Computed values

Ge1 Mn3 (space group I4/mmm, No. 139), +0.5% biaxial strain parallel to (100) by EV93 (remark: not the ground state) → electronic density of states near the Fermi level (within about 0.2 eV) 0.549 states/eV per atom, avg. Fermi velocity vF 2.957 10⁵ m/s, spin polarisation near the Fermi level -30.45 %, maximum atom-resolved spin moment 2.021 μB [lab value: unstrained Ge1 Mn3 (D0_22, I4/mmm): ordered moment 1.9 μB (for Mn, 298 K, composition Mn3.4Ge, site II)]
Nb1 Ni1 Pt1 (space group C2/c, No. 15), +1.5% biaxial strain parallel to (001) by AM05 → electronic density of states near the Fermi level (within about 0.2 eV) 0.719 states/eV per atom